Simulation summary

| Crystal | Space group | Functional | V/N [Å³/atom] |
|---|---|---|---|
| orthorhombic LaMgSn | #62 | r²SCAN | 28.4 |